DFT results

According to PBE0@PBE, an ultrathin sheet of SnSSe (No. 12) (1L nanosheet) has an electron affinity of 4.7 eV.